DFT results

BaCu4S3 (space group Cmcm), copper monovacancy, 8f site at (0, 0.09, 0.52), most favorable growth conditions for the defect
functional: r2SCAN with HSE06 band edges
remark: The perfect crystal gains by a distortion that a defect or a carrier set off in another calculation, so it is probably unstable at 0 K, and these numbers are for the undistorted form
formation energy with Fermi level in mid gap: -0.13 eV